DFT results

wurtzite Al0.67Sc0.33N(0001) capacitor with short-circuited Al(111) electrodes, 8 cation planes thick, ordered alloy with zigzag chains of the rarer cation, fcc Al strained to fit the film, abrupt single-domain model, with 1/3 O added for each outermost cation at its top interface, polarized toward the top interface, at the interface that the polarization points toward / r2SCAN+rVV10 (remark: not checked against measurements; an electrode reconstructed) / interface distance d from the film's terminal cations to the electrode's first atomic layer: 2.79 Å / electrode rumpling (first atomic layer): 0.03 Å / total Bader charge in the interface-side half of the electrode slab: 2.97 e/nm² / average net charge on the film's outermost nitrogen atoms from Bader analysis: -2.23 e / average net charge on the film's outermost oxygen atoms from Bader analysis: -1.84 e / largest outward offset of the film's N from its terminal cation layer: -0.49 Å
a shorted capacitor of tetragonal (P4mm) BaTiO3 (001) between Ni-ended NiAl(001) electrodes, 16 cation planes thick, ending in TiO2 below and BaO above, CsCl-type NiAl strained to fit the film, abrupt single-domain model, polarized toward the top interface, at the interface that the polarization points toward / r2SCAN+rVV10 (remark: not checked against measurements) / interface distance d from the film's terminal cations to the electrode's first atomic layer: 2.82 Å / electrode rumpling (first atomic layer): 0.14 Å / total Bader charge in the interface-side half of the electrode slab: -1.46 e/nm² / average net charge on the film's outermost oxygen atoms from Bader analysis: -1.24 e / largest outward offset of the film's O from its terminal cation layer: -0.12 Å